Simulation summary

crystal  case  method  remark  result
single layer of WS$_2$  one impact of a neutral 15 eV Ar atom, incident along the normal, on a line that passes 0.49 Å from S at the top and 1.42 Å from W 1.6 Å below the top, slab at 0 K, depths below the host's highest atom, negative above it  r2SCAN molecular dynamics  one trajectory, not a mean  distance from the impinging particle to its closest neighbor after 69 fs of simulation time 2.39 Å; distance from the impinging particle to its closest neighbor after 83.9 fs of simulation time 2.77 Å; distance from the impinging particle to its closest neighbor after 96.5 fs of simulation time 3.18 Å; distance from the impinging particle to its closest neighbor after 108.7 fs of simulation time 3.59 Å; distance from the impinging particle to its closest neighbor after 120.9 fs of simulation time 4.12 Å
reaction Ru(Me-amd)2(CO)2* + O* → Ru(CH3NC(CH3)NCH2)(Me-amd)(CO)2* + OH* on Ru(0001) precovered with 5.0 O per nm²  1.59 nm² cell, Me-amd: N,N'-dimethylacetamidinate  rev-vdW-DF2  -  d$_{TS}$(C-H), breaking bond 1.35 Å; TS H···O distance (bond formation) 1.36 Å; magnitude of the imaginary vibrational wavenumber at the saddle point, slab kept rigid 1450 1/cm; total net Bader charge of the adsorbed species in the TS geometry -1.30 e; zero-point energy contribution to the forward activation barrier -0.12 eV